an isolated pair of neutral Cs and Pb atoms, lowest electronic state found, head-on collision, by centre-of-mass energy by scalar-relativistic CCSD(T) (remark: not checked against measurements) => distance of closest approach (at 300 eV) 1.066 Å, distance of closest approach (at 1000 eV) 0.797 Å, distance of closest approach (at 3000 eV) 0.582 Å
single gas-phase pair of neutral Cr and Os atoms, lowest electronic state found, head-on collision, by centre-of-mass energy by scalar-relativistic MP2 (remark: not checked against measurements; lacks spin-orbit coupling, which matters here; far from CCSD(T), as second order isn't enough) => distance of closest approach (at 30 eV) 1.234 Å
an isolated pair of neutral Ne and Si atoms, lowest electronic state found, head-on collision, by centre-of-mass energy by scalar-relativistic ωB97M-V (remark: not checked against measurements) => distance of closest approach (at 1 eV) 1.855 Å, distance of closest approach (at 3 eV) 1.544 Å, distance of closest approach (at 10 eV) 1.238 Å, distance of closest approach (at 30 eV) 1.003 Å, distance of closest approach (at 100 eV) 0.773 Å, distance of closest approach (at 300 eV) 0.557 Å
an isolated pair of neutral W and Au atoms, lowest electronic state found, head-on collision, by centre-of-mass energy by scalar-relativistic Hartree-Fock (remark: not checked against measurements; lacks spin-orbit coupling, which matters here) => distance of closest approach (at 1 eV) 2.206 Å, distance of closest approach (at 3 eV) 2.048 Å, distance of closest approach (at 10 eV) 1.801 Å, distance of closest approach (at 30 eV) 1.539 Å, distance of closest approach (at 100 eV) 1.249 Å, distance of closest approach (at 300 eV) 1.010 Å
single gas-phase pair of neutral Mg and Ir atoms, lowest electronic state found, head-on collision, by centre-of-mass energy by scalar-relativistic r2SCAN (remark: not checked against measurements) => distance of closest approach (at 300 eV) 0.778 Å, distance of closest approach (at 1000 eV) 0.549 Å, distance of closest approach (at 3000 eV) 0.380 Å
single gas-phase pair of neutral Li and Zr atoms, lowest electronic state found, head-on collision, by centre-of-mass energy by scalar-relativistic Hartree-Fock (remark: not checked against measurements) => distance of closest approach (at 1 eV) 2.054 Å, distance of closest approach (at 3 eV) 1.690 Å, distance of closest approach (at 10 eV) 1.308 Å, distance of closest approach (at 30 eV) 1.021 Å, distance of closest approach (at 100 eV) 0.726 Å, distance of closest approach (at 300 eV) 0.503 Å
an isolated pair of neutral Rb and In atoms, lowest electronic state found, head-on collision, by centre-of-mass energy by scalar-relativistic LDA (remark: not checked against measurements) => distance of closest approach (at 1 eV) 2.402 Å, distance of closest approach (at 3 eV) 2.151 Å, distance of closest approach (at 10 eV) 1.819 Å, distance of closest approach (at 30 eV) 1.509 Å, distance of closest approach (at 100 eV) 1.185 Å, distance of closest approach (at 300 eV) 0.926 Å
single gas-phase pair of neutral Na and Al atoms, lowest electronic state found, head-on collision, by centre-of-mass energy by scalar-relativistic r2SCAN (remark: not checked against measurements) => distance of closest approach (at 1000 eV) 0.3446 Å, distance of closest approach (at 3000 eV) 0.2108 Å
an isolated pair of neutral Tc and Sb atoms, lowest electronic state found, head-on collision, by centre-of-mass energy by scalar-relativistic r2SCAN (remark: not checked against measurements) => distance of closest approach (at 300 eV) 0.957 Å, distance of closest approach (at 1000 eV) 0.706 Å, distance of closest approach (at 3000 eV) 0.507 Å
single gas-phase pair of neutral Sc and Ta atoms, lowest electronic state found, head-on collision, by centre-of-mass energy by scalar-relativistic ωB97M-V (remark: not checked against measurements; lacks spin-orbit coupling, which matters here) => distance of closest approach (at 1 eV) 1.832 Å, distance of closest approach (at 3 eV) 1.713 Å, distance of closest approach (at 10 eV) 1.529 Å, distance of closest approach (at 30 eV) 1.322 Å, distance of closest approach (at 100 eV) 1.065 Å
single gas-phase pair of neutral Si and Cl atoms, lowest electronic state found, head-on collision, by centre-of-mass energy by scalar-relativistic MP2 (remark: not checked against measurements) => distance of closest approach (at 1000 eV) 0.4221 Å, distance of closest approach (at 3000 eV) 0.2563 Å
single gas-phase pair of neutral Zn and Pt atoms, lowest electronic state found, head-on collision, by centre-of-mass energy by scalar-relativistic LDA (remark: not checked against measurements; lacks spin-orbit coupling, which matters here) => distance of closest approach (at 1 eV) 1.779 Å, distance of closest approach (at 3 eV) 1.705 Å, distance of closest approach (at 10 eV) 1.557 Å, distance of closest approach (at 30 eV) 1.363 Å, distance of closest approach (at 100 eV) 1.114 Å